Relaxed structures from a DFT study of these cases:
- H2 adsorbed on Si(100)-(2×1), with one H on each dimer atom, carrying the product of Ru(chd)(CO)3 → Ru(chd)(CO)2* + CO
- the reaction RuH(chd)(CO)2* + H2 → RuH2(CO)2(chd·H)* on Si(100)-(2×1), with one H on each dimer atom, carrying the product of Ru(chd)(CO)3 → Ru(chd)(CO)2* + CO
- the reaction RuH(chd)(CO)2* + H2 → RuH(chd)(CO)(H2)* + CO on Si(100)-(2×1), with one H on each dimer atom, carrying the product of Ru(chd)(CO)3 → Ru(chd)(CO)2* + CO

They can include metastable forms and reference structures, such as a clean host or a free molecule. Learned potentials proposed many of the starting structures, and made any amorphous part.

A slab (C8H32O2RuSi56), relaxed in r2SCAN+rVV10 with the first 32 atoms held:
99
Lattice="10.8715 0 0 0 10.8715 0 0 0 30" pbc="T T F"
H 0.806 0.806 6.006
H 6.239 0.804 6
H 1.912 1.912 6.006
H 7.35 1.914 6
H 3.524 3.524 6.006
H 8.957 3.522 6
H 4.63 4.63 6.006
H 10.068 4.632 6
H 0.804 6.239 6
H 6.242 6.242 6.006
H 7.348 7.348 6.006
H 1.914 7.35 6
H 3.522 8.957 6
H 8.959 8.959 6.006
H 4.632 10.068 6
H 10.066 10.066 6.006
Si 0 0 6.928
Si 5.436 0 6.928
Si 2.718 2.718 6.928
Si 8.154 2.718 6.928
Si 0 5.436 6.928
Si 5.436 5.436 6.928
Si 2.718 8.154 6.928
Si 8.154 8.154 6.928
Si 4.077 1.359 8.287
Si 9.513 1.359 8.287
Si 1.359 4.077 8.287
Si 6.795 4.077 8.287
Si 4.077 6.795 8.287
Si 9.513 6.795 8.287
Si 1.359 9.513 8.287
Si 6.795 9.513 8.287
Si 8.131 0.022 9.641
Si 5.456 2.697 9.643
Si 10.849 2.744 9.64
Si 8.174 5.416 9.647
Si 2.695 5.461 9.645
Si 0.028 8.126 9.643
Si 5.412 8.176 9.644
Si 2.742 10.847 9.647
Si 1.361 1.368 10.914
Si 4.076 4.08 10.92
Si 6.785 6.793 10.926
Si 9.513 9.506 10.909
Si 6.791 1.357 11.077
Si 9.523 4.084 11.081
Si 1.366 6.797 11.091
Si 4.073 9.502 11.088
Si 2.714 2.731 12.238
Si 8.154 8.152 12.23
Si 0.005 10.867 12.212
Si 5.425 5.435 12.251
Si 8.156 2.722 12.461
Si 0.013 5.438 12.495
Si 2.728 8.14 12.509
Si 5.431 10.866 12.475
Si 9.581 1.278 13.684
Si 4.004 1.438 13.71
Si 6.737 4.152 13.713
Si 9.443 6.876 13.725
Si 6.861 9.43 13.717
Si 1.289 9.601 13.716
Si 1.454 4.018 13.754
Si 4.14 6.684 13.777
Si 2.209 0.524 14.931
Si 0.492 2.201 14.9
Si 4.947 3.222 14.911
Si 7.661 5.938 14.942
Si 5.954 7.636 14.949
Si 10.353 8.695 14.914
Si 8.645 10.381 14.918
Si 3.211 4.904 15.084
H 2.569 0.191 16.34
H 0.065 2.522 16.293
H 5.342 2.811 16.294
H 8.049 5.555 16.333
H 10.723 8.37 16.319
H 8.284 10.766 16.316
H 5.615 8.022 16.351
O 2.656 8.298 16.528
H 2.921 3.986 16.694
H 10.8 4.816 16.767
C 2.669 7.209 16.889
Ru 2.727 5.408 17.512
C 0.466 5.134 17.656
H 10.398 7.057 17.74
C 4.57 5.352 17.925
H 1.129 3.082 18.11
O 5.675 5.326 18.235
C 1.154 4.129 18.383
C 10.721 6.279 18.43
H 9.812 5.908 18.917
H 1.089 7.876 19.233
C 2.015 4.593 19.415
C 0.824 6.844 19.473
C 2.083 6.013 19.555
H 2.655 3.914 19.963
H 2.858 6.397 20.212
H 0.356 6.871 20.465

A slab (C8H34O2RuSi56), relaxed in r2SCAN+rVV10 with the first 32 atoms held:
101
Lattice="10.8715 0 0 0 10.8715 0 0 0 30" pbc="T T F"
H 0.806 0.806 6.006
H 6.239 0.804 6
H 1.912 1.912 6.006
H 7.35 1.914 6
H 3.524 3.524 6.006
H 8.957 3.522 6
H 4.63 4.63 6.006
H 10.068 4.632 6
H 0.804 6.239 6
H 6.242 6.242 6.006
H 7.348 7.348 6.006
H 1.914 7.35 6
H 3.522 8.957 6
H 8.959 8.959 6.006
H 4.632 10.068 6
H 10.066 10.066 6.006
Si 0 0 6.928
Si 5.436 0 6.928
Si 2.718 2.718 6.928
Si 8.154 2.718 6.928
Si 0 5.436 6.928
Si 5.436 5.436 6.928
Si 2.718 8.154 6.928
Si 8.154 8.154 6.928
Si 4.077 1.359 8.287
Si 9.513 1.359 8.287
Si 1.359 4.077 8.287
Si 6.795 4.077 8.287
Si 4.077 6.795 8.287
Si 9.513 6.795 8.287
Si 1.359 9.513 8.287
Si 6.795 9.513 8.287
Si 8.127 0.027 9.641
Si 5.451 2.697 9.64
Si 10.85 2.74 9.648
Si 8.181 5.413 9.644
Si 2.696 5.458 9.645
Si 0.029 8.122 9.636
Si 5.411 8.178 9.646
Si 2.741 10.853 9.649
Si 1.368 1.37 10.932
Si 4.074 4.075 10.923
Si 6.796 6.792 10.915
Si 9.515 9.505 10.894
Si 6.781 1.362 11.077
Si 9.517 4.079 11.089
Si 1.362 6.794 11.087
Si 4.074 9.514 11.091
Si 5.444 5.426 12.23
Si 8.156 8.161 12.216
Si 0.007 10.848 12.208
Si 2.715 2.741 12.267
Si 5.425 0.012 12.491
Si 8.137 2.722 12.47
Si 0.012 5.436 12.495
Si 2.725 8.143 12.494
Si 9.568 1.257 13.659
Si 6.715 4.153 13.741
Si 4.157 6.686 13.72
Si 9.437 6.878 13.705
Si 6.871 9.441 13.706
Si 1.282 9.581 13.728
Si 3.995 1.449 13.754
Si 1.45 4.033 13.782
Si 2.181 0.519 14.941
Si 0.451 2.196 14.883
Si 7.659 5.954 14.934
Si 5.945 7.654 14.915
Si 10.356 8.659 14.94
Si 8.659 10.366 14.925
Si 4.921 3.241 14.978
Si 3.22 4.979 15.077
H 2.328 6.215 15.98
H 10.815 2.493 16.252
H 8.081 5.587 16.317
H 5.569 8.072 16.296
H 10.717 8.272 16.337
H 8.295 10.771 16.316
H 2.52 0.167 16.352
H 5.323 2.852 16.364
H 0.099 4.879 16.93
H 5.658 0.145 16.965
H 5.007 10.663 17.031
H 1.772 3.008 17.159
Ru 2.817 5.703 17.489
C 4.706 5.78 17.624
C 0.767 4.891 17.788
C 2.517 7.558 17.823
C 1.727 3.833 17.857
O 5.826 5.737 17.875
O 2.345 8.662 18.077
C 2.727 3.989 18.846
H 3.565 3.305 18.913
H 10.563 6.399 18.85
C 0.175 5.444 19.066
H 10.256 4.771 19.418
C 2.614 5.176 19.634
C 1.258 5.616 20.142
H 3.454 5.413 20.28
H 1.319 6.657 20.467
H 1.013 5.03 21.035

A slab (C8H32O2RuSi56), relaxed in r2SCAN+rVV10 with the first 32 atoms held:
99
Lattice="10.8715 0 0 0 10.8715 0 0 0 30" pbc="T T F"
H 0.806 0.806 6.006
H 6.239 0.804 6
H 1.912 1.912 6.006
H 7.35 1.914 6
H 3.524 3.524 6.006
H 8.957 3.522 6
H 4.63 4.63 6.006
H 10.068 4.632 6
H 0.804 6.239 6
H 6.242 6.242 6.006
H 7.348 7.348 6.006
H 1.914 7.35 6
H 3.522 8.957 6
H 8.959 8.959 6.006
H 4.632 10.068 6
H 10.066 10.066 6.006
Si 0 0 6.928
Si 5.436 0 6.928
Si 2.718 2.718 6.928
Si 8.154 2.718 6.928
Si 0 5.436 6.928
Si 5.436 5.436 6.928
Si 2.718 8.154 6.928
Si 8.154 8.154 6.928
Si 4.077 1.359 8.287
Si 9.513 1.359 8.287
Si 1.359 4.077 8.287
Si 6.795 4.077 8.287
Si 4.077 6.795 8.287
Si 9.513 6.795 8.287
Si 1.359 9.513 8.287
Si 6.795 9.513 8.287
Si 8.128 0.027 9.641
Si 5.451 2.698 9.64
Si 10.85 2.741 9.648
Si 8.181 5.412 9.643
Si 2.696 5.459 9.645
Si 0.029 8.122 9.636
Si 5.411 8.178 9.646
Si 2.74 10.854 9.649
Si 1.366 1.37 10.932
Si 4.074 4.076 10.922
Si 6.796 6.791 10.915
Si 9.517 9.505 10.894
Si 6.783 1.364 11.076
Si 9.517 4.08 11.09
Si 1.362 6.794 11.088
Si 4.073 9.513 11.09
Si 5.444 5.426 12.232
Si 8.157 8.159 12.214
Si 0.007 10.848 12.21
Si 2.713 2.743 12.264
Si 5.425 0.014 12.486
Si 8.137 2.723 12.473
Si 0.011 5.436 12.497
Si 2.724 8.143 12.495
Si 9.569 1.257 13.661
Si 3.994 1.451 13.746
Si 6.715 4.154 13.745
Si 4.156 6.686 13.721
Si 9.435 6.879 13.707
Si 6.871 9.442 13.699
Si 1.282 9.581 13.73
Si 1.45 4.032 13.782
Si 2.188 0.518 14.941
Si 0.454 2.194 14.885
Si 7.656 5.959 14.938
Si 5.943 7.661 14.914
Si 10.353 8.661 14.941
Si 8.655 10.367 14.924
Si 4.919 3.239 14.98
Si 3.218 4.979 15.079
H 2.321 6.226 15.969
H 2.544 0.168 16.349
H 10.818 2.489 16.254
H 8.076 5.594 16.322
H 5.566 8.095 16.291
H 10.711 8.273 16.339
H 8.279 10.769 16.313
H 5.318 2.836 16.363
H 0.083 4.895 16.898
H 1.748 3.024 17.175
Ru 2.795 5.72 17.482
C 4.684 5.794 17.625
C 0.74 4.917 17.765
C 2.488 7.575 17.809
C 1.696 3.858 17.862
O 5.805 5.749 17.875
O 2.303 8.676 18.066
H 10.524 6.444 18.789
H 3.519 3.342 18.95
C 2.682 4.025 18.863
C 0.132 5.492 19.026
H 10.206 4.826 19.377
C 2.561 5.223 19.632
C 1.201 5.677 20.113
H 3.393 5.468 20.286
H 1.26 6.722 20.423
H 0.941 5.106 21.013

A slab (C8H34O2RuSi56), relaxed in r2SCAN+rVV10 with the first 32 atoms held:
101
Lattice="10.8715 0 0 0 10.8715 0 0 0 30" pbc="T T F"
H 0.806 0.806 6.006
H 6.239 0.804 6
H 1.912 1.912 6.006
H 7.35 1.914 6
H 3.524 3.524 6.006
H 8.957 3.522 6
H 4.63 4.63 6.006
H 10.068 4.632 6
H 0.804 6.239 6
H 6.242 6.242 6.006
H 7.348 7.348 6.006
H 1.914 7.35 6
H 3.522 8.957 6
H 8.959 8.959 6.006
H 4.632 10.068 6
H 10.066 10.066 6.006
Si 0 0 6.928
Si 5.436 0 6.928
Si 2.718 2.718 6.928
Si 8.154 2.718 6.928
Si 0 5.436 6.928
Si 5.436 5.436 6.928
Si 2.718 8.154 6.928
Si 8.154 8.154 6.928
Si 4.077 1.359 8.287
Si 9.513 1.359 8.287
Si 1.359 4.077 8.287
Si 6.795 4.077 8.287
Si 4.077 6.795 8.287
Si 9.513 6.795 8.287
Si 1.359 9.513 8.287
Si 6.795 9.513 8.287
Si 8.13 0.023 9.641
Si 5.456 2.697 9.643
Si 10.849 2.744 9.64
Si 8.175 5.416 9.647
Si 2.695 5.46 9.645
Si 0.028 8.126 9.643
Si 5.412 8.176 9.644
Si 2.742 10.848 9.647
Si 1.362 1.369 10.914
Si 4.076 4.08 10.92
Si 6.785 6.793 10.926
Si 9.512 9.506 10.909
Si 6.791 1.357 11.077
Si 9.523 4.085 11.082
Si 1.365 6.796 11.091
Si 4.073 9.502 11.087
Si 2.714 2.731 12.239
Si 8.153 8.152 12.231
Si 0.004 10.868 12.211
Si 5.424 5.435 12.25
Si 8.156 2.723 12.461
Si 0.013 5.438 12.496
Si 2.727 8.14 12.507
Si 5.43 10.867 12.476
Si 9.581 1.279 13.685
Si 4.004 1.438 13.712
Si 6.736 4.153 13.713
Si 9.443 6.876 13.726
Si 6.861 9.431 13.717
Si 1.288 9.601 13.713
Si 1.453 4.017 13.755
Si 4.14 6.685 13.776
Si 2.208 0.522 14.93
Si 0.493 2.2 14.901
Si 4.946 3.224 14.912
Si 7.66 5.939 14.943
Si 5.952 7.637 14.948
Si 10.353 8.697 14.914
Si 8.644 10.382 14.918
Si 3.21 4.906 15.083
H 2.565 0.181 16.337
H 0.068 2.518 16.296
H 5.344 2.817 16.295
H 8.046 5.556 16.335
H 10.724 8.374 16.319
H 8.284 10.766 16.317
H 5.612 8.023 16.35
O 2.643 8.3 16.509
H 2.911 3.993 16.696
H 10.796 4.804 16.756
C 2.655 7.214 16.875
Ru 2.716 5.417 17.51
C 0.456 5.132 17.645
H 10.363 7.044 17.716
C 4.558 5.366 17.928
H 1.134 3.087 18.12
O 5.663 5.343 18.241
H 3.689 2.133 18.44
C 1.147 4.137 18.384
C 10.698 6.276 18.411
H 3.565 1.533 18.861
H 9.794 5.896 18.903
H 1.055 7.892 19.193
C 2 4.615 19.416
C 0.795 6.861 19.447
C 2.058 6.037 19.544
H 2.642 3.945 19.971
H 2.828 6.433 20.2
H 0.326 6.9 20.437

A slab (C8H34O2RuSi56), relaxed in r2SCAN+rVV10 with the first 32 atoms held:
101
Lattice="10.8715 0 0 0 10.8715 0 0 0 30" pbc="T T F"
H 0.806 0.806 6.006
H 6.239 0.804 6
H 1.912 1.912 6.006
H 7.35 1.914 6
H 3.524 3.524 6.006
H 8.957 3.522 6
H 4.63 4.63 6.006
H 10.068 4.632 6
H 0.804 6.239 6
H 6.242 6.242 6.006
H 7.348 7.348 6.006
H 1.914 7.35 6
H 3.522 8.957 6
H 8.959 8.959 6.006
H 4.632 10.068 6
H 10.066 10.066 6.006
Si 0 0 6.928
Si 5.436 0 6.928
Si 2.718 2.718 6.928
Si 8.154 2.718 6.928
Si 0 5.436 6.928
Si 5.436 5.436 6.928
Si 2.718 8.154 6.928
Si 8.154 8.154 6.928
Si 4.077 1.359 8.287
Si 9.513 1.359 8.287
Si 1.359 4.077 8.287
Si 6.795 4.077 8.287
Si 4.077 6.795 8.287
Si 9.513 6.795 8.287
Si 1.359 9.513 8.287
Si 6.795 9.513 8.287
Si 8.129 0.024 9.641
Si 5.457 2.695 9.641
Si 10.85 2.742 9.644
Si 8.179 5.413 9.645
Si 2.694 5.461 9.644
Si 0.026 8.128 9.643
Si 5.412 8.177 9.644
Si 2.74 10.849 9.647
Si 1.362 1.366 10.923
Si 4.075 4.075 10.915
Si 6.793 6.794 10.917
Si 9.512 9.511 10.91
Si 6.79 1.358 11.08
Si 9.522 4.081 11.086
Si 1.363 6.797 11.088
Si 4.073 9.507 11.088
Si 2.716 2.732 12.244
Si 5.434 5.43 12.23
Si 8.154 8.153 12.228
Si 10.869 10.869 12.223
Si 5.428 0 12.482
Si 8.154 2.718 12.471
Si 0.016 5.435 12.494
Si 2.722 8.145 12.501
Si 9.584 1.285 13.706
Si 3.997 1.439 13.725
Si 6.723 4.147 13.713
Si 4.148 6.681 13.737
Si 9.443 6.873 13.72
Si 6.867 9.437 13.717
Si 1.279 9.597 13.722
Si 1.463 4.025 13.756
Si 2.192 0.526 14.934
Si 0.491 2.226 14.922
Si 4.932 3.231 14.93
Si 7.655 5.936 14.928
Si 5.951 7.634 14.923
Si 10.35 8.675 14.935
Si 8.651 10.375 14.931
Si 3.22 4.939 15.068
H 2.556 0.163 16.331
H 0.087 2.584 16.316
H 5.349 2.831 16.312
H 8.024 5.562 16.329
H 5.606 8.002 16.332
H 10.701 8.301 16.34
O 2.707 8.357 16.336
H 8.276 10.753 16.328
C 2.702 7.282 16.728
H 1.187 5.372 16.922
Ru 2.712 5.505 17.412
H 4.504 5.498 17.472
C 2.662 3.594 17.701
O 2.618 2.466 17.876
H 4.299 5.72 18.256
H 0.747 6.974 18.687
H 2.539 8.723 19.094
C 1.696 6.733 19.151
H 1.098 4.719 19.52
H 4.544 7.421 19.511
C 1.889 5.449 19.64
C 2.447 7.877 19.777
C 3.814 7.478 20.332
H 1.811 8.224 20.606
C 2.895 5.208 20.674
C 3.771 6.155 21.033
H 4.188 8.259 20.998
H 2.907 4.235 21.152
H 4.511 5.95 21.798

A slab (C8H32O2RuSi56), relaxed in r2SCAN+rVV10 with the first 32 atoms held:
99
Lattice="10.8715 0 0 0 10.8715 0 0 0 30" pbc="T T F"
H 0.806 0.806 6.006
H 6.239 0.804 6
H 1.912 1.912 6.006
H 7.35 1.914 6
H 3.524 3.524 6.006
H 8.957 3.522 6
H 4.63 4.63 6.006
H 10.068 4.632 6
H 0.804 6.239 6
H 6.242 6.242 6.006
H 7.348 7.348 6.006
H 1.914 7.35 6
H 3.522 8.957 6
H 8.959 8.959 6.006
H 4.632 10.068 6
H 10.066 10.066 6.006
Si 0 0 6.928
Si 5.436 0 6.928
Si 2.718 2.718 6.928
Si 8.154 2.718 6.928
Si 0 5.436 6.928
Si 5.436 5.436 6.928
Si 2.718 8.154 6.928
Si 8.154 8.154 6.928
Si 4.077 1.359 8.287
Si 9.513 1.359 8.287
Si 1.359 4.077 8.287
Si 6.795 4.077 8.287
Si 4.077 6.795 8.287
Si 9.513 6.795 8.287
Si 1.359 9.513 8.287
Si 6.795 9.513 8.287
Si 8.13 0.022 9.642
Si 5.451 2.697 9.646
Si 10.854 2.742 9.644
Si 8.182 5.413 9.64
Si 2.692 5.458 9.646
Si 0.025 8.126 9.642
Si 5.413 8.177 9.642
Si 2.741 10.853 9.648
Si 1.364 1.369 10.931
Si 4.067 4.077 10.928
Si 6.801 6.795 10.909
Si 9.513 9.507 10.912
Si 6.792 1.36 11.077
Si 9.524 4.083 11.079
Si 1.355 6.79 11.089
Si 4.071 9.507 11.082
Si 5.444 5.436 12.219
Si 8.156 8.15 12.233
Si 0.005 10.86 12.222
Si 2.72 2.723 12.274
Si 8.164 2.722 12.46
Si 10.87 5.438 12.504
Si 2.715 8.144 12.485
Si 5.431 10.869 12.473
Si 9.584 1.277 13.693
Si 4.017 1.428 13.739
Si 6.735 4.15 13.696
Si 4.155 6.704 13.709
Si 9.433 6.875 13.743
Si 6.864 9.439 13.708
Si 1.283 9.582 13.723
Si 1.427 4.023 13.782
Si 2.222 0.49 14.944
Si 0.498 2.171 14.935
Si 4.972 3.221 14.927
Si 7.616 5.951 14.928
Si 5.927 7.659 14.926
Si 10.35 8.685 14.941
Si 8.645 10.379 14.922
Si 3.288 4.932 14.978
H 1.54 6.52 15.964
H 2.576 0.102 16.34
H 0.071 2.446 16.337
H 5.375 2.843 16.316
H 7.936 5.566 16.335
H 5.556 8.037 16.32
H 8.27 10.767 16.316
H 10.691 8.368 16.356
H 10.103 5.434 16.664
Ru 1.862 5.13 16.81
C 10.529 5.19 17.634
C 2.353 3.455 17.661
C 3.118 6.081 17.71
H 9.3 3.391 17.833
H 0.399 7.169 17.916
O 2.739 2.482 18.129
C 10.027 4.015 18.339
C 0.349 6.167 18.322
O 3.896 6.687 18.306
C 10.433 3.726 19.583
C 0.569 6.014 19.797
H 1.599 4.131 20.021
H 10.05 2.851 20.094
H 1.465 6.546 20.122
C 0.612 4.556 20.255
H 10.592 6.525 20.279
H 0.517 4.501 21.341

A slab (C7H34ORuSi56), relaxed in r2SCAN+rVV10 with the first 32 atoms held:
99
Lattice="10.8715 0 0 0 10.8715 0 0 0 30" pbc="T T F"
H 0.806 0.806 6.006
H 6.239 0.804 6
H 1.912 1.912 6.006
H 7.35 1.914 6
H 3.524 3.524 6.006
H 8.957 3.522 6
H 4.63 4.63 6.006
H 10.068 4.632 6
H 0.804 6.239 6
H 6.242 6.242 6.006
H 7.348 7.348 6.006
H 1.914 7.35 6
H 3.522 8.957 6
H 8.959 8.959 6.006
H 4.632 10.068 6
H 10.066 10.066 6.006
Si 0 0 6.928
Si 5.436 0 6.928
Si 2.718 2.718 6.928
Si 8.154 2.718 6.928
Si 0 5.436 6.928
Si 5.436 5.436 6.928
Si 2.718 8.154 6.928
Si 8.154 8.154 6.928
Si 4.077 1.359 8.287
Si 9.513 1.359 8.287
Si 1.359 4.077 8.287
Si 6.795 4.077 8.287
Si 4.077 6.795 8.287
Si 9.513 6.795 8.287
Si 1.359 9.513 8.287
Si 6.795 9.513 8.287
Si 8.13 0.025 9.643
Si 5.457 2.696 9.641
Si 10.847 2.743 9.646
Si 8.178 5.414 9.644
Si 2.695 5.459 9.645
Si 0.027 8.127 9.641
Si 5.412 8.177 9.646
Si 2.741 10.848 9.643
Si 1.361 1.361 10.917
Si 4.08 4.078 10.918
Si 6.794 6.791 10.919
Si 9.514 9.509 10.909
Si 6.791 1.362 11.081
Si 9.514 4.082 11.089
Si 1.361 6.796 11.087
Si 4.072 9.511 11.087
Si 2.719 2.723 12.232
Si 5.434 5.435 12.239
Si 8.154 8.156 12.226
Si 0.002 10.865 12.223
Si 5.429 0.006 12.48
Si 8.142 2.728 12.481
Si 0.01 5.435 12.495
Si 2.725 8.143 12.495
Si 9.581 1.283 13.695
Si 4.001 1.447 13.726
Si 1.469 4.017 13.737
Si 6.706 4.152 13.741
Si 4.14 6.687 13.739
Si 9.433 6.873 13.724
Si 6.862 9.437 13.71
Si 1.282 9.585 13.725
Si 2.206 0.511 14.932
Si 0.5 2.209 14.902
Si 7.642 5.952 14.944
Si 5.933 7.652 14.931
Si 10.339 8.686 14.93
Si 8.641 10.383 14.923
Si 4.896 3.246 14.956
Si 3.189 4.971 15.069
H 1.136 5.913 16.184
H 2.569 0.15 16.338
H 0.081 2.538 16.298
H 5.301 2.815 16.331
H 8.045 5.586 16.336
H 5.575 8.056 16.323
H 10.687 8.342 16.345
H 8.273 10.763 16.321
H 1.184 6.653 16.638
H 2.991 7.188 16.977
Ru 2.491 5.692 17.283
C 4.322 5.512 17.618
H 2.147 2.683 17.655
H 0.146 4.115 17.727
O 5.449 5.455 17.834
C 2.149 3.552 18.306
C 1.019 4.358 18.319
C 1.1 5.624 19.012
H 0.285 6.334 18.96
H 4.1 3.228 19.118
C 3.108 3.52 19.468
C 2.316 5.935 19.614
H 2.453 6.941 19.997
H 2.782 2.717 20.139
C 3.169 4.856 20.236
H 4.2 5.202 20.323
H 2.812 4.716 21.263

A slab (C7H34ORuSi56), relaxed in r2SCAN+rVV10 with the first 32 atoms held:
99
Lattice="10.8715 0 0 0 10.8715 0 0 0 30" pbc="T T F"
H 0.806 0.806 6.006
H 6.239 0.804 6
H 1.912 1.912 6.006
H 7.35 1.914 6
H 3.524 3.524 6.006
H 8.957 3.522 6
H 4.63 4.63 6.006
H 10.068 4.632 6
H 0.804 6.239 6
H 6.242 6.242 6.006
H 7.348 7.348 6.006
H 1.914 7.35 6
H 3.522 8.957 6
H 8.959 8.959 6.006
H 4.632 10.068 6
H 10.066 10.066 6.006
Si 0 0 6.928
Si 5.436 0 6.928
Si 2.718 2.718 6.928
Si 8.154 2.718 6.928
Si 0 5.436 6.928
Si 5.436 5.436 6.928
Si 2.718 8.154 6.928
Si 8.154 8.154 6.928
Si 4.077 1.359 8.287
Si 9.513 1.359 8.287
Si 1.359 4.077 8.287
Si 6.795 4.077 8.287
Si 4.077 6.795 8.287
Si 9.513 6.795 8.287
Si 1.359 9.513 8.287
Si 6.795 9.513 8.287
Si 8.13 0.025 9.643
Si 5.457 2.696 9.641
Si 10.847 2.743 9.646
Si 8.178 5.414 9.644
Si 2.695 5.459 9.645
Si 0.027 8.127 9.641
Si 5.412 8.177 9.646
Si 2.741 10.848 9.644
Si 1.361 1.361 10.917
Si 4.08 4.078 10.918
Si 6.793 6.791 10.919
Si 9.514 9.51 10.909
Si 6.791 1.362 11.081
Si 9.514 4.082 11.089
Si 1.361 6.795 11.087
Si 4.072 9.511 11.087
Si 2.719 2.723 12.232
Si 5.434 5.435 12.239
Si 8.155 8.156 12.226
Si 0.002 10.865 12.223
Si 5.429 0.006 12.48
Si 8.143 2.728 12.481
Si 0.01 5.435 12.494
Si 2.725 8.143 12.495
Si 9.581 1.283 13.696
Si 4.001 1.446 13.726
Si 1.469 4.016 13.737
Si 6.707 4.152 13.741
Si 4.14 6.688 13.739
Si 9.433 6.873 13.723
Si 6.862 9.437 13.71
Si 1.283 9.584 13.725
Si 2.207 0.511 14.932
Si 0.501 2.21 14.902
Si 7.643 5.951 14.943
Si 5.934 7.653 14.931
Si 10.34 8.685 14.93
Si 8.642 10.383 14.923
Si 4.896 3.246 14.955
Si 3.189 4.971 15.068
H 1.139 5.898 16.185
H 2.57 0.149 16.338
H 0.083 2.54 16.299
H 5.3 2.814 16.331
H 8.047 5.586 16.336
H 5.575 8.056 16.324
H 10.687 8.339 16.345
H 8.273 10.762 16.322
H 1.171 6.633 16.647
H 2.983 7.186 16.984
Ru 2.493 5.686 17.286
C 4.326 5.511 17.613
H 2.159 2.673 17.654
H 0.157 4.1 17.741
O 5.454 5.459 17.825
C 2.163 3.54 18.307
C 1.033 4.344 18.329
C 1.115 5.609 19.023
H 0.298 6.317 18.979
H 4.123 3.224 19.102
C 3.132 3.508 19.461
C 2.334 5.921 19.619
H 2.471 6.926 20.004
H 2.817 2.701 20.132
C 3.192 4.842 20.234
H 4.222 5.19 20.319
H 2.838 4.698 21.261
